When CdInAlO$_{4}$ (space group R3m) is calculated with TPSS, the average electron effective mass is 0.21 m₀.
When the (0001) facet of Au$_{2}$Cu (space group P$\bar{3}$m1) (13.2 Å film) is calculated with PW91 (remark: doubtful: the k-mesh, or the interpolation on it, may be too coarse), the electronic density of states near the Fermi level (within about 0.2 eV) is 0.286 states/eV per atom.
When the (11$\bar{2}$0) facet of InBP$_{2}$ (space group R3m) (5.4 Å film) is calculated with DFT-PBE, the E$_{surf}$ is 0.1 J/m².
When Sn$_{3}$GeSe$_{8}$ (space group P2/m) is calculated with PBE+D3(BJ), the volume is 25 A^3/atom.
We ran DFT-PBEsol on the (110) facet of L10 TiAl (8.0 Å film) and found that its E$_{vac}$ − E$_{F}$ is 4.1 eV.
When Fe$_{3}$Ru (space group Pm$\bar{3}$m) is calculated with PET-OMat-S (machine-learned potential), the volume is 11 A^3/atom.
When the (10$\bar{1}$0) facet of NbSiC$_{2}$ (space group P6$_{3}$mc) (8.3 Å film) is calculated with DFT (LDA), the E$_{surf}$ is 1.8 J/m².
We ran DFT-PBEsol on MgRuN2 (space group R3m) (remark: doubtful: it includes the strain energy of another functional's geometry) and found that its enthalpy of formation is -0.2 eV atom⁻¹.
When the (111) facet of fcc Ir (space group Fm$\bar{3}$m) (6.7 Å film) is calculated with DFT (LDA), the electronic density of states near the Fermi level (within about 0.2 eV) is 1.355 states/eV per atom.
When a neutral As vacancy defect (Vac$_{As}$) (site 4 of 7) in In$_{4}$Ga$_{3}$As$_{7}$ (space group Cm) (42-atom cell) is calculated with DFT-PBEsol, the average outward relaxation of the first-neighbor shell around the defect is -0.297 angstrom and the maximum host-atom displacement is 1.058 angstrom.
When TiW$_{3}$ (space group C2/m) is calculated with PET-OMAD-S (machine-learned potential), the volume is 16 A^3/atom.
We ran DFT-PBE on a neutral Sn vacancy in Si2GeSn (space group P-6m2) (32-atom cell) and found that its electronic density of states near the Fermi level (within about 0.4 eV) is 0.228 states/eV per atom.